Calculated properties

Q: What does transition-state theory on optB88-vdW//r2SCAN+rVV10 (no better than guessing on published processes) give for the initial uptake of TaCl5 after the inhibitor (dimethylamino)trimethylsilane (100 Pa; a full layer wherever it stays) on bare W(110) versus amorphous Si3N4 with 4.3 NH2 and 4.3 NH per nm² (precursor at 10 Pa) (remark: r2SCAN+rVV10 missed its lab check on sticking probabilities; first steps on ideal surfaces, not a film's selectivity; one patch of a glass that a learned potential made; the slab has a lower form; this approach missed its lab check on selectivity; uptake on W(110) is rough)?
A: The log10 of the relative uptake rate on W(110) versus Si₃N₄ at 250 °C is -0.7, the log10 of the relative uptake rate on W(110) versus Si₃N₄ at 400 °C is -1.5 and the log10 of the relative uptake rate on W(110) versus Si₃N₄ at 550 °C is 0.1.